Calculated properties

aqueous cleavage of the B-O bond of B(OH)2-OPO(OH)2 (a cluster model of borophosphosilicate glass) by water (helped by H3PO4), with 3 extra explicit water molecules and 1 M etchant, via an associative route by r2SCAN-D4/SMD//B3LYP-D4 (remark: this method missed its lab check) => ΔG‡(25 °C, largest rise from reactants or any earlier minimum) 32.4 kJ mol⁻¹, per-bond log10 TST rate (rate in s⁻¹) for 1 M etchant at T = 25 °C 7.1
Si-C bond breaking by acid hydrolysis (H3O⁺, aqueous) in the Si(CH3)(OH)2-CH3 cluster model of a low-dielectric-constant organosilicate, adduct-free direct alternative to the lowest reaction path identified, at 1 M etchant with 3 more explicit waters by ωB97M-V/C-PCM//B3LYP-D4 (remark: this method missed its lab check; probably too high, as the hydronium must stay beside the bond) => ΔG‡(25 °C, largest rise from reactants or any earlier minimum) 173.0 kJ mol⁻¹